Simulation summary

compound & system & functional & remark & result \\
\hline
Al(C$_{2}$H$_{5}$)$_{2}$Br(a) → Al(C$_{2}$H$_{5}$)Br(a) + C$_{2}$H$_{5}$(a), Al$_{3}$Sc(111), Al/Sc termination & - & optB88-vdW//rev-vdW-DF2 & this method puts whole depositions too far uphill & reaction energy for separately adsorbed reactants and products -0.01 eV \\
clean Ru(0001) surface & reaction CHO2* → H* + CO2 at a full inhibitor layer of HCOOH (bound by HCOOH → CHO2* + ½ H2; 7.6 per nm²), 1.57 nm² cell & r2SCAN+rVV10 & this method missed its lab check on layers' densities and losses & reaction energy to the adsorbed products 0.91 eV; ΔE$_{rxn}$ to the separated products 1.15 eV; reaction energy for desorption of the gaseous product 0.24 eV \\
Ta(CH$_{3}$O)(NH$_{3}$)* → Ta(CH$_{3}$O)* + NH$_{3}$* on TaN(10-11) (ε phase, N-term.) & - & rev-vdW-DF2 & this method puts whole depositions too far uphill & reaction energy for separately adsorbed reactants and products -0.45 eV \\
a-Si$_{3}$N$_{4}$ with 4.3 F/nm² and 4.3 NH/nm² & reaction N-H* + MoCl5 → N-MoCl4* + HCl, 1.16 nm² cell & r2SCAN+rVV10 & not checked against measurements; its edge-sharing tetrahedra may be unusually reactive; one patch of a glass that a learned potential made; the slab has a lower form & reaction energy from the separated reactants to the adsorbed products -0.85 eV; overall reaction energy, separated reactants to separated products -0.43 eV; reaction energy for desorption of the gaseous product 0.42 eV \\
pristine TiN(100) & reaction [C2H5O]* + Mo(PhEt)2 → [C2H5O]Mo(PhEt)* + PhEt (Mo(PhEt)2 = bis(ethylbenzene)molybdenum) at a full inhibitor layer of ethanol (bound by EtOH → C2H5O* + ½ H2; 6.7 per nm²), 1.78 nm² cell & rev-vdW-DF2//r2SCAN+rVV10 & not checked against measurements; a spectator ligand has slipped on or left its metal; other bonds change too & reaction energy from the separated reactants to the adsorbed products 0.98 eV; overall reaction energy, separated reactants to separated products 1.43 eV \\
amorphous SiO$_{2}$ surface with an OH density of 4.1 nm⁻² & reaction O-H* + (O)2Zr(NMe2)2* → (O)3Zr(NMe2)* + HNMe2 (later ligand exchange; following O-H* + Zr(NMe2)4 → O-Zr(NMe2)3* + HNMe2 and then O-H* + O-Zr(NMe2)3* → (O)2Zr(NMe2)2* + HNMe2; the grafted Zr is bonded to two O of the surface), 1.45 nm² cell & ωB97M-V//r2SCAN+rVV10 with a CCSD(T) cluster correction & not checked against measurements; may be largely strain; one patch of a glass that a learned potential made & ΔE$_{rxn}$ (separated products) 0.16 eV; pre-desorption reaction energy (to adsorbed products) -0.96 eV; energy cost of desorbing the gaseous product from the surface 1.12 eV \\
bare Cu(110) & reaction SiMe3(NMe2) → C5H14NSi* + H* (by C-H scission; SiMe3(NMe2) = (dimethylamino)trimethylsilane), 1.08 nm² cell & optB88-vdW//r2SCAN+rVV10 & not checked against measurements & annealed-surface reaction energy, separated reactants to adsorbed products -0.83 eV \\
amorphous HfO2 with 6.7 OH per nm² & reaction [C4H10O3Si]H* + HfCp(NMe2)3 → [C4H10O3Si]Hf(C5H5)(NMe2)2* + HNMe2 (HfCp(NMe2)3 = (cyclopentadienyl)tris(dimethylamido)hafnium) at a full inhibitor layer of butyltrihydroxysilane (bound by Si(nBu)(OH)3 + OH* → SiC4H11O3* + H2O; 4.2 per nm²), 1.19 nm² cell & optB88-vdW//r2SCAN+rVV10 & not checked against measurements; one patch of a glass that a learned potential made; the reference layer relaxed to a lower form; the separated products may be too high & overall reaction energy, separated reactants to separated products -0.82 eV \\
amorphous Al$_{2}$O$_{3}$ surface with an OH density of 7.2 nm⁻² & reaction InMe3 → InMe2* + Me* (InMe3 = trimethylindium), 1.11 nm² cell & rev-vdW-DF2//r2SCAN+rVV10 & not checked against measurements; one patch of a glass that a learned potential made; the slab has a lower form & annealed-surface reaction energy, separated reactants to adsorbed products -1.22 eV \\
the reaction CH3CH(CH3)NC(CH3)NC(CH2)CH3* → CH3CH(CH3)NC(CH3)NC(CH)CH3* + H* on Co/Si-terminated CoSi(100) & - & optB88-vdW//rev-vdW-DF2 & not checked against measurements & reaction energy for separately adsorbed reactants and products 1.15 eV \\
Si(111):H with one H per top Si & etch step (*Si)SiH3 → *SiH + SiH2(g) (SiH2 leaving), 1.15 nm² cell & ωB97M-V//r2SCAN+rVV10 with a CCSD(T) cluster correction & r2SCAN+rVV10 missed its lab check on desorption; a structure isn't fully relaxed & reaction energy including product desorption 2.76 eV \\
breakdown of W(C$_{2}$H$_{5}$)F$_{3}$ already adsorbed on tungsten (110) into WF$_{3}$* and C$_{2}$H$_{5}$* & - & optB88-vdW//rev-vdW-DF2 & this method puts whole depositions too far uphill & reaction energy for separately adsorbed reactants and products -0.39 eV \\
surface reaction C$_{2}$H$_{5}$_ads → CH$_{3}$CH_ads + H_ads on single-crystal Ni(111) & - & rev-vdW-DF2 & not checked against measurements & reaction energy for separately adsorbed reactants and products -0.27 eV \\
dissociation of adsorbed O$_{2}$ into 2 adsorbed O atoms on Rh(111) at an O precoverage of 6.0 nm⁻² & 1.01 nm² cell & optB88-vdW//rev-vdW-DF2 & not checked against measurements & reaction energy for separately adsorbed reactants and products -1.94 eV \\
reaction of adsorbed H$_{2}$ with adsorbed Cl to give adsorbed HCl and adsorbed H on Mo(110) pre-covered with 8.9 Cl atoms per nm² & 1.12 nm² cell & r2SCAN+rVV10//rev-vdW-DF2 & not checked against measurements; the layer rearranges into a higher form than its reference, and a lower one may exist & reaction energy for separately adsorbed reactants and products 0.35 eV \\
elementary step W(CH$_{3}$)* → W* + CH$_{3}$* on the Si-terminated (112) surface of the tetragonal polymorph of WSi$_{2}$ & - & RPBE//rev-vdW-DF2 & this method puts whole depositions too far uphill & reaction energy for separately adsorbed reactants and products 0.09 eV \\